DFT results

tetragonal Ta12Os3Ru (I4/mmm, tetragonal) was studied in r²SCAN, where its density ρ equals 17.43 g cm⁻³, its average nearest-neighbor distance ⟨d_NN⟩ equals 2.788 Å, its a equals 6.415 Å, its length of lattice vector c equals 13.16 Å, its mean Ru–neighbor distance (8 nearest neighbors) equals 2.774 Å and its mean Os–neighbor distance (8 nearest neighbors) equals 2.775 Å. monoclinic NbVP8 (C2, monoclinic) was studied in r²SCAN, where its density ρ equals 3.926 g cm⁻³, its average nearest-neighbor distance ⟨d_NN⟩ equals 2.246 Å, its a equals 5.328 Å, its b lattice parameter equals 11.22 Å, its length of lattice vector c equals 5.926 Å and its conventional unit cell angle β equals 110.8 deg. tetragonal GeScGaTe4 (I-4, tetragonal) was studied in GGA-PBEsol, where its density ρ equals 5.007 g cm⁻³, its average nearest-neighbor distance ⟨d_NN⟩ equals 2.695 Å, its a equals 6.208 Å, its length of lattice vector c equals 12.01 Å, its mean Sc–neighbor distance (4 nearest neighbors) equals 2.784 Å and its mean Ga–neighbor distance (4 nearest neighbors) equals 2.646 Å. Within HSE, orthorhombic CsAu2As (Cmcm, orthorhombic) is found to have a density ρ of 7.240 g cm⁻³, an average nearest-neighbor distance ⟨d_NN⟩ of 2.775 Å, an a of 4.769 Å, a b lattice parameter of 14.92 Å, a length of lattice vector c of 7.759 Å and a mean As–neighbor distance (4 nearest neighbors) of 2.457 Å. Ba3Zn2Pb4 (C2/m) was studied in GGA-PBEsol, where its density ρ equals 7.612 g cm⁻³, its average nearest-neighbor distance ⟨d_NN⟩ equals 2.974 Å, its a equals 12.91 Å, its b lattice parameter equals 4.835 Å, its length of lattice vector c equals 9.692 Å and its conventional unit cell angle β equals 98.57 deg. cubic Li3TiCo8Si4 (Pm-3m, cubic) was studied in GGA-PBEsol, where its density ρ equals 6.625 g cm⁻³, its average nearest-neighbor distance ⟨d_NN⟩ equals 2.357 Å, its a equals 5.469 Å, its mean Ti–neighbor distance (8 nearest neighbors) equals 2.390 Å and its mean Li–neighbor distance (8 nearest neighbors) equals 2.361 Å. monoclinic Sn3Si2CGe4 (C2, monoclinic) was studied in r²SCAN, where its density ρ equals 5.319 g cm⁻³, its average nearest-neighbor distance ⟨d_NN⟩ equals 2.258 Å, its a equals 12.36 Å, its b lattice parameter equals 5.655 Å, its length of lattice vector c equals 8.878 Å and its conventional unit cell angle β equals 134.0 deg. Within HSE, BaAsP2 (P-1) is found to have a density ρ of 4.417 g cm⁻³, an average nearest-neighbor distance ⟨d_NN⟩ of 2.469 Å, an a of 4.847 Å, a b lattice parameter of 7.056 Å, a length of lattice vector c of 7.097 Å and a mean P–neighbor distance (2 nearest neighbors) of 2.216 Å. rhombohedral Ge4P7N (R3, rhombohedral) was studied in r²SCAN, where its density ρ equals 4.354 g cm⁻³, its average nearest-neighbor distance ⟨d_NN⟩ equals 2.133 Å, its a equals 8.242 Å, its length of lattice vector c equals 10.14 Å and its average distance from P to the nearest atom equals 2.046 Å. triclinic ordered Ba2SiSe0.5S3.5 (P1, triclinic) was studied in HSE, where its density ρ equals 3.874 g cm⁻³, its average nearest-neighbor distance ⟨d_NN⟩ equals 2.420 Å, its a equals 6.708 Å, its b lattice parameter equals 6.827 Å, its length of lattice vector c equals 8.965 Å and its average distance from Se to the nearest atom equals 2.260 Å. Within GGA-PBEsol, spinel Sc2MgS4 is found to have a density ρ of 2.723 g cm⁻³, an average nearest-neighbor distance ⟨d_NN⟩ of 2.473 Å, an a of 10.57 Å and a mean Mg–neighbor distance (4 nearest neighbors) of 2.437 Å. Measurements on it find a = 10.63 Å (spinel). Within HSE, orthorhombic Cs2GeF2Br2Cl2 (Fmmm, orthorhombic) is found to have a density ρ of 3.548 g cm⁻³, an average nearest-neighbor distance ⟨d_NN⟩ of 2.476 Å, an a of 10.15 Å, a b lattice parameter of 10.45 Å, a length of lattice vector c of 10.71 Å and an average distance from Cl to the nearest atom of 2.308 Å. monoclinic Ca2WO3F4 (Cc, monoclinic) was studied in GGA-PBEsol, where its density ρ equals 4.463 g cm⁻³, its average nearest-neighbor distance ⟨d_NN⟩ equals 2.013 Å, its a equals 11.51 Å, its b lattice parameter equals 8.519 Å, its length of lattice vector c equals 7.156 Å and its conventional unit cell angle β equals 124.7 deg. Within r²SCAN, rhombohedral Ta3Nb3PdPt (R3, rhombohedral) is found to have a density ρ of 13.49 g cm⁻³, an average nearest-neighbor distance ⟨d_NN⟩ of 2.649 Å, a mean Pt–neighbor distance (12 nearest neighbors) of 2.889 Å and a mean Pd–neighbor distance (12 nearest neighbors) of 2.892 Å. orthorhombic ordered Hf0.5Zr0.5Au5Ag2 (Cmmm, orthorhombic) was studied in GGA-PBEsol, where its density ρ equals 16.02 g cm⁻³, its average nearest-neighbor distance ⟨d_NN⟩ equals 2.856 Å, its a equals 5.940 Å, its b lattice parameter equals 15.68 Å, its length of lattice vector c equals 5.943 Å and its mean Zr–neighbor distance (12 nearest neighbors) equals 2.909 Å. Within r²SCAN, Sn2HfZrS6 (Pmc21) is found to have a density ρ of 4.694 g cm⁻³, an average nearest-neighbor distance ⟨d_NN⟩ of 2.555 Å, an a of 3.721 Å, a b lattice parameter of 14.12 Å, a length of lattice vector c of 9.421 Å and a mean Zr–neighbor distance (6 nearest neighbors) of 2.574 Å. Within r²SCAN, triclinic ordered Li2MgSnSe0.5S3.5 (P1, triclinic) is found to have a density ρ of 2.823 g cm⁻³, an average nearest-neighbor distance ⟨d_NN⟩ of 2.421 Å, an a of 6.483 Å, a b lattice parameter of 6.919 Å, a length of lattice vector c of 8.094 Å and a mean S–neighbor distance (4 nearest neighbors) of 2.438 Å. Within r²SCAN, orthorhombic ordered Al0.25In0.75P0.25As0.25Sb0.5 (Amm2, orthorhombic) is found to have a density ρ of 5.078 g cm⁻³, an average nearest-neighbor distance ⟨d_NN⟩ of 2.610 Å, an a of 4.346 Å, a b lattice parameter of 8.769 Å, a length of lattice vector c of 12.37 Å and a mean Al–neighbor distance (4 nearest neighbors) of 2.593 Å. orthorhombic ordered Hf1.5Zr0.5Ni2Au (Amm2, orthorhombic) was studied in r²SCAN, where its density ρ equals 13.14 g cm⁻³, its average nearest-neighbor distance ⟨d_NN⟩ equals 2.560 Å, its a equals 3.281 Å, its b lattice parameter equals 9.829 Å, its length of lattice vector c equals 9.841 Å and its mean Hf–neighbor distance (6 nearest neighbors) equals 2.630 Å. Within r²SCAN, tetragonal GaMgBi2 (P4/mmm, tetragonal) is found to have a density ρ of 8.097 g cm⁻³, an average nearest-neighbor distance ⟨d_NN⟩ of 3.294 Å, a mean Bi–neighbor distance (12 nearest neighbors) of 3.341 Å and a mean Mg–neighbor distance (12 nearest neighbors) of 3.341 Å. cubic ordered FeIrMnAl0.25Ga0.75 (P-43m, cubic) was studied in GGA-PBEsol, where its density ρ equals 11.68 g cm⁻³, its average nearest-neighbor distance ⟨d_NN⟩ equals 2.549 Å, its a equals 5.906 Å, its mean Ga–neighbor distance (8 nearest neighbors) equals 2.558 Å and its mean Al–neighbor distance (8 nearest neighbors) equals 2.554 Å. triclinic Pt9Ag2Au4 (P-1, triclinic) was studied in GGA-PBEsol, where its density ρ equals 19.53 g cm⁻³, its average nearest-neighbor distance ⟨d_NN⟩ equals 2.783 Å, its a equals 4.827 Å, its b lattice parameter equals 4.827 Å, its length of lattice vector c equals 11.74 Å and its mean Au–neighbor distance (12 nearest neighbors) equals 2.812 Å. Within HSE, rhombohedral Ir4Bi3AsS4 (R3, rhombohedral) is found to have a density ρ of 11.89 g cm⁻³, an average nearest-neighbor distance ⟨d_NN⟩ of 2.449 Å, an a of 8.516 Å, a length of lattice vector c of 10.66 Å, a mean Bi–neighbor distance (4 nearest neighbors) of 2.629 Å and a mean As–neighbor distance (4 nearest neighbors) of 2.478 Å. rhombohedral Mg3Zn3SeO5 (R32, rhombohedral) was studied in r²SCAN, where its density ρ equals 4.544 g cm⁻³, its average nearest-neighbor distance ⟨d_NN⟩ equals 2.004 Å, its a equals 6.319 Å, its length of lattice vector c equals 13.57 Å, its mean O–neighbor distance (5 nearest neighbors) equals 2.132 Å and its mean Se–neighbor distance (5 nearest neighbors) equals 2.417 Å. Within r2SCAN+rVV10, tetragonal ordered Cu2Mo0.5W0.5Se4 (I-4m2, tetragonal) is found to have a density ρ of 5.790 g cm⁻³, an average nearest-neighbor distance ⟨d_NN⟩ of 2.375 Å, an a of 7.799 Å, a length of lattice vector c of 10.99 Å, a mean Mo–neighbor distance (4 nearest neighbors) of 2.364 Å and a mean W–neighbor distance (4 nearest neighbors) of 2.365 Å. monoclinic Ba2SiSe3S (P21, monoclinic) was studied in HSE, where its density ρ equals 4.528 g cm⁻³, its average nearest-neighbor distance ⟨d_NN⟩ equals 2.497 Å, its a equals 6.965 Å, its b lattice parameter equals 6.936 Å, its length of lattice vector c equals 9.149 Å and its conventional unit cell angle β equals 108.4 deg. monoclinic K2NaGa3Te6 (C2/m, monoclinic) was studied in r²SCAN, where its density ρ equals 4.945 g cm⁻³, its average nearest-neighbor distance ⟨d_NN⟩ equals 2.974 Å, its a equals 7.217 Å, its b lattice parameter equals 12.48 Å, its length of lattice vector c equals 8.365 Å and its conventional unit cell angle β equals 106.4 deg. orthorhombic Pt2Co3Rh5Ni6 (Fmm2, orthorhombic) was studied in r²SCAN, where its density ρ equals 11.92 g cm⁻³, its average nearest-neighbor distance ⟨d_NN⟩ equals 2.513 Å, its a equals 5.239 Å, its b lattice parameter equals 7.306 Å, its length of lattice vector c equals 20.87 Å and its mean Co–neighbor distance (12 nearest neighbors) equals 2.610 Å. Within r²SCAN, orthorhombic ordered CsMg0.5Cd0.5Sb0.5As0.5 (I212121, orthorhombic) is found to have a density ρ of 4.830 g cm⁻³, an average nearest-neighbor distance ⟨d_NN⟩ of 3.118 Å, an a of 6.777 Å, a b lattice parameter of 6.805 Å, a length of lattice vector c of 17.87 Å and a mean As–neighbor distance (4 nearest neighbors) of 2.784 Å. Within GGA-PBEsol, tetragonal Zr4Sn4Fe2CoNi (P4, tetragonal) is found to have a density ρ of 8.519 g cm⁻³, an average nearest-neighbor distance ⟨d_NN⟩ of 2.563 Å, an a of 6.531 Å, a length of lattice vector c of 4.885 Å, an average distance from Co to the nearest atom of 2.247 Å and an average distance from Ni to the nearest atom of 2.292 Å. Within r²SCAN, tetragonal ordered MgZn0.5Cd0.5LaIn (P-4m2, tetragonal) is found to have a density ρ of 6.017 g cm⁻³, an average nearest-neighbor distance ⟨d_NN⟩ of 3.183 Å, a mean Zn–neighbor distance (8 nearest neighbors) of 3.178 Å and a mean Cd–neighbor distance (8 nearest neighbors) of 3.230 Å. Within r²SCAN, monoclinic Ba2Pd2LiAgZn2 (Pm, monoclinic) is found to have a density ρ of 6.166 g cm⁻³, an average nearest-neighbor distance ⟨d_NN⟩ of 2.758 Å, a mean Ag–neighbor distance (6 nearest neighbors) of 2.755 Å and a mean Li–neighbor distance (6 nearest neighbors) of 2.666 Å.